Calculated properties

At the r2SCAN+rVV10 level, ZrO<sub>2</sub> in the tetragonal P42/nmc structure with Er replacing 6.25% of the cations, charge-balanced by vacancies on 1.56% of the O sites (clamped to the polar phase's (111) plane at -2% biaxial strain, in its own lowest orientation, one quasi-random Zr30Er2O63 cell) shows an effective coordination number of Er of 7.7, a mean bond length of Er of 2.302 Å, an effective coordination number of Zr of 6.7, a mean bond length of Zr of 2.150 Å, an effective coordination number of O of 3.4 and a mean bond length of O of 2.158 Å.